DFT results

| formula | case | functional | Rh-C distance in the transition state (breaking bond) [Å] | magnitude of the transition state's imaginary frequency (rigid slab) [cm-1] | net Bader charge on the adsorbate in the transition state [e] | zero-point correction to the forward barrier [eV] |
|---|---|---|---|---|---|---|
| reaction Rh(CH2CHCHCH2)(Cp)* → Rh(CH2CHCHCH2)* + (Cp)* on Rh(211) precovered with 7.9 NH per nm² | periodic surface cell of 1.78 square nanometres | rev-vdW-DF2 | 2.63 | 60 | -0.37 | -0.16 |